Computed values

With r2SCAN, we obtain for an In atom (bonded to 6 O at 2.09 to 2.26 Å) in amorphous indium gallium zinc oxide with an atomic ratio of In:Ga:Zn = 4:2:3 (defect-free, melt-quenched sample 1) (remark: such values missed their lab check, which had only other elements; a learned potential made the glass) a ¹¹⁵In quadrupolar coupling constant C_Q of -66 MHz and a quadrupolar asymmetry parameter ηQ of 0.72.
With PBEsol ΔSCF on r2SCAN+rVV10 geometries, we obtain for a surface Al atom (bonded to 4 O; 2.4 Å below the adsorbate-free surface's top heavy atom) beside reacted TiCl4 (split into Cl3Ti (on Al and O) and Cl (on Al)) on bare a-Al2O3 (at a coverage of 0.90/nm²) (remark: its lab check passed, but had no case like this; one small patch, and a learned potential made the glass; other products may be lower) an Al 2p3/2 chemical shift referenced to the substrate's own Al 2p3/2 line of 0.39 eV.
Calculations on the Σ7(321)[-111] symmetric tilt GB of CsCl-type RuAl with Cl replacing Ru (3.0 solute atoms/nm²) with LAK + Landauer transport (remark: the same calculation in r2SCAN missed its lab check on pure metals' clean boundaries; the solute changed the boundary's structure; may not be converged) yield a change in specific resistance relative to the clean grain boundary of 0.97 fΩ m², a RA of 2.15 fΩ m², a mean reflection coefficient for electrons of 74.5 % and an area-normalised Landauer conductance, G/A of 0.3472 ×10¹⁵ S/m².
Calculations on the elementary step N2H4* → NH2NH* + H* on O-covered Mo(110) with 8.0 preadsorbed O atoms per nm² (supercell area of 1.12 nm²) with RPBE//rev-vdW-DF2 (remark: the barrier may be too high, as the path starts above the reactants' lowest state; any barrier to entering the layer is left out) yield an apparent activation barrier, referenced to the gas-phase reactant of 0.38 eV.
Calculations on the gas-phase dissociative ionization e⁻ + Si(vinyl)F3 → SiF3 + C2H3⁺ + 2 e⁻ with r2SCAN-D4//ωB97X-D3(BJ) (remark: not checked against measurements) yield a thermochemical reaction threshold ΔE(0 K) of 13.05 eV.
With HSE06, we obtain for an As dangling bond backed by one As atom, one Ga atom and one In atom near the Al2O3 interface with the As-terminated (001) face of In0.5Ga0.5As (1.4 Å into the In0.5Ga0.5As from interface 2, the lower As-terminated (001) face of In0.5Ga0.5As against Al2O3, total charge 0, reaction: among the atoms of As• + H2O, a step that breaks O-H and forms As-H) (remark: one path at one site in one model; a more direct path may be much lower; not checked against measurements) a reverse barrier of 0.32 eV.
Calculations on an O atom (bonded to 1 In and 3 Zn at 1.93 to 2.36 Å) in glassy InGaZnO4 (defect-free, melt-quenched sample 8) with LAK on r2SCAN geometries (remark: such values missed their lab check; a learned potential made the glass) yield a ¹⁷O NMR quadrupolar coupling parameter C_Q of 1.71 MHz.
Calculations on the breaking of the silicon-silicon bond in SiH2(OH)-SiH3 (a molecular model of silicon) by the F⁻ ion in water (3 added explicit waters, c(etchant) = 1 mol/L, along the associative path) with r2SCAN-D4/SMD//B3LYP-D4 (remark: this method missed its lab check) yield a free energy of activation ΔG_act (25 °C, max. rise from reactants or any prior minimum) of 47.5 kJ/mol and a log10 of the reaction rate per bond in 1/s from the Eyring equation at 25 °C with 1 M etchant of 4.5.
Calculations on gaseous Al2(NEt2)2(tBu)2Cl2 in the saturated vapor over solid Al2(NEt2)2(tBu)2Cl2 (molecular crystal (hypothetical), prototype: Ga analogue, space group: P-1, f.u. per primitive cell: 1) with PBE0-D4//rev-vdW-DF2 (remark: the same calculation in rev-vdW-DF2 missed its lab check on differences between like compounds; melting and decomposition are ignored; this method overstates metal-organics' vapor pressures, on average over tenfold) yield a mole fraction at the temperature giving a vapor pressure of 1 Torr of 1.
With r2SCAN on r2SCAN+rVV10 geometries, we obtain for a Si atom (in SiH2; bonded to 2 H, and to 2 N of the surface) of the adsorbed product of the step N-H* + N-SiH3* → (N)2SiH2* + H2 (earlier: SiH3(NiPr2) binds at N-H and loses NiPr2 as HNiPr2) on β-Si3N4 (0001) with surface densities of 6.0 nm⁻² for NH2 and 6.0 nm⁻² for NH (at a coverage of 0.67/nm²) (remark: the product may have lower forms) a Bader atomic charge q(Si) in the electronic ground state of 2.86 e, a Bader charge of Si with the core hole (hole charge included) of 2.42 e and a gain in QTAIM electron population of the adsorbate due to the core hole (exaggerates the charge transfer) of 0.66.
Calculations on an O atom (in C2HO3Ru; bonded to C; one of 2 alike) of the adsorbed product of the step O-Ru(C5H5)(CO)2* + H2O → O-Ru(OH)(CO)2* + CpH (earlier: RuCpEt(CO)2 binds at O-H and loses Et as C2H6) on (101) surface of α-cristobalite SiO2 with a single-silanol density of 4.9 nm⁻² (at a coverage of 0.61/nm²) with r2SCAN ΔSCF on r2SCAN+rVV10 geometries (remark: not checked against measurements; the product may have lower forms) yield a core-level O 1s binding-energy shift (relative to O bonded to C in gaseous RuCpEt(CO)2) of 1.27 eV, an initial-state part of the O 1s shift (relative to O bonded to C in gaseous RuCpEt(CO)2) of 1.61 eV and a final-state (screening) part of the O 1s shift (relative to O bonded to C in gaseous RuCpEt(CO)2) of -0.34 eV.
With a mean-field microkinetic model on RPBE//rev-vdW-DF2 (worse than guessing on published processes), we obtain for an ABC thermal ALD cycle for Ru on Ru(0001) (A = Ru(dmbd)(CO)3, B = O3, C = H2) (doses: 10 Pa for 2 s then 100 Pa for 10 s then 100 Pa for 10 s, with 5 s purges, dmbd: 2,3-dimethylbutadiene) (remark: this model missed its lab check; the model has no sink for the precursor's carbon, so any that stays limits growth; no growth of Ru, with solid RuO2 favoured; that may be false, as this functional puts deposition too far uphill) a net GPC (Ru, 100 °C) of 0.00 atoms/nm².
Calculations on the gas-phase dissociative ionization e⁻ + AlH(NMe3) → AlH + NMe3⁺ + 2 e⁻ with CCSD(T)//ωB97X-D3(BJ) (remark: not checked against measurements) yield a thermochemical reaction threshold ΔE(0 K) of 8.57 eV.
With DD-PBE0, we obtain for hydrogen interstitial (H_i) in a-In-Ga-Sn-O with In:Ga:Sn = 4:1:1 (155-atom model no. 1, EF = E_CBM, chemical potential from ½H2) (remark: a learned potential made the glass; not checked against measurements) a formation energy at the most stable site in charge state +1 of -1.17 eV, a formation energy at the energetically preferred site for net charge -1, taking only the hydride form for the -1 state of 0.84 eV and a defect formation energy at the lowest-energy site (q = -1, OH beside two trapped electrons) of -0.30 eV.
With PBEsol ΔSCF on r2SCAN geometries, we obtain for a pair made of substitutional tin on the hafnium site and the fluorine interstitial (Sn_Hf–F_i) in baddeleyite-type hafnium(IV) oxide (charge -3, atom: F with 3 Hf at 2.19 to 2.73 Å, 8 O at 2.33 to 2.82 Å and 1 Sn at 2.52 Å, part of the defect) (remark: such values missed their lab check, which had only other elements) a F 1s binding energy minus that of fluorine substituting for oxygen in charge state +1 of -2.42 eV.
With B3LYP-D4/C-PCM, we obtain for the fourth transition state in the aqueous cleavage of the Si-O bond of SiF2-O in the ring SiF2O(SiH2O)3 (a cluster model of SiO2) by HF2⁻ (3 further explicit waters, etchant at 1 mol/L, associative path; at this point: Si-O breaks) a length of the Si–O bond to the leaving group of 3.015 angstrom and an absolute value of the imaginary frequency of 61 cm^-1.